We ran r2SCAN+D4 on BiAuNaRb in Ama2 (remark: doubtful) and found that its mean electronic dielectric constant ε<sub>∞</sub> is 9.573 and its zero-frequency electronic refractive index (directional average) is 3.094.
When Na<sub>2</sub>KSbO<sub>4</sub> in I-42m is calculated with AFQMC, the E<sub>coh</sub> per atom is 3.870 eV/atom.
When In<sub>2</sub>RaBr<sub>6</sub> in R3 is calculated with r2SCAN+D3(BJ), the average electron effective mass is 1.07 m₀.
We ran PET-OMat-S (machine-learned potential) on CoRuZrSc in F-43m and found that its mean atomic volume is 16.4 Å³ per atom.
We ran DFT (PBEsol) on HfCs<sub>2</sub>BrI<sub>5</sub> in I4mm (remark: doubtful) and found that its average electron effective mass is 0.94 m₀.
We ran CHGNet 0.3.0 (machine-learned potential) on Ir<sub>3</sub>Co<sub>2</sub>Ti<sub>3</sub> in P-62m and found that its frequency of the lowest Γ-point optical mode (negative values denote imaginary frequencies) is 46.29 cm^-1.
We ran DFT (PBEsol) on ordered Cd<sub>0.2</sub>Zn<sub>0.8</sub>O in R3m (biaxially strained by +1% in the (0001) plane) and found that its mean atomic volume is 12.7 Å³ per atom.
When AuTa in P4/nmm (uniaxial strain ε = +2.4% along [100]) is calculated with EAM (force field), the mean atomic volume is 17.8 Å³ per atom.